Compound  Case  Method  Remark  Adsorption energy E_ads (negative = bound) [eV]  E_ads − E_ads(clean surface), positive if weaker [eV]
SiH3N(CH3)2 adsorbed on the CO-precovered Si-terminated Mo3Si(110) surface (3.0 CO/nm²)  simulation cell of 1.35 nm² in the surface plane  r2SCAN+rVV10//rev-vdW-DF2  the same calculation in rev-vdW-DF2 missed its lab check on clean surfaces  -2.49  -0.03